Simulation summary

Measurements on Ne (solid, Fm-3m) find a bulk modulus of 1.12 GPa. According to HSE06+D3, Ne in Fm-3m (remark: doubtful: the pseudopotential, basis or grid may have caused an error) has a bulk modulus of 5 GPa.

According to PET-MAD-S 1.6 (machine-learned potential), C$_{3}$Ge$_{2}$Pb$_{7}$ in Cm, #8 has a bulk modulus of 37 GPa.

At the SevenNet-0 (machine-learned potential) level, rubidium manganese selenide (RbMnSe$_{2}$) in C2/c, #15 shows a bulk modulus of 10 GPa.

According to r2SCAN, calcium sulfide (Ca$_{4}$S$_{3}$) in R$\bar{3}$m, #166 has a bulk modulus of 47 GPa.

At the PET-OMat-S (machine-learned potential) level, tantalum molybdenum carbide (Ta$_{2}$Mo$_{4}$C$_{3}$) in C2/m, #12 (ordered, space group C2/m, 50% unlike pairs) shows a bulk modulus of 253 GPa.

At the PET-MAD-S 1.6 (machine-learned potential) level, Zr5W2 in R-3m (remark: doubtful: the cells may differ in a second way, such as a distortion that only some of them made, so their differences needn't come from the stated change) shows a bulk modulus of 100 GPa.

At the PET-OMAD-S (machine-learned potential) level, Ag2CdGeS3Te in Pc shows a bulk modulus of 35 GPa.

At the r2SCAN level, barium magnesium mercury oxide (BaMg$_{2}$Hg$_{3}$O$_{6}$) in C2/m, #12 shows a bulk modulus of 80 GPa.

According to HSE06, barium bismuth arsenide (Ba$_{3}$BiAs$_{4}$) in Immm, #71 has a bulk modulus of 41 GPa.

At the r2SCAN level, BNZr$_{2}$ in Cmcm, #63 shows a bulk modulus of 210 GPa.

At the PET-OMat-S (machine-learned potential) level, Mg4RuAu3 in P4/mmm shows a bulk modulus of 85 GPa.

According to r2SCAN, InAl3P3As in P3m1 (on the lattice of GaAl3P3As) has a bulk modulus of 103 GPa.

At the PET-MAD-S 1.6 (machine-learned potential) level, hafnium titanium silicide (HfTiSi) in P4/nmm, #129 shows a bulk modulus of 120 GPa.

According to PET-OMat-S (machine-learned potential), chromium tantalum niobium silicide (CrTa$_{4}$NbSi$_{6}$) in P2/m, #10 has a bulk modulus of 131 GPa.

At the PET-OMat-S (machine-learned potential) level, potassium copper arsenide (KCu$_{4}$As$_{3}$) in P4/mmm, #123 shows a bulk modulus of 41 GPa.

At the PBEsol level, Hg3ZnSTe3 in R3m shows a bulk modulus of 45 GPa.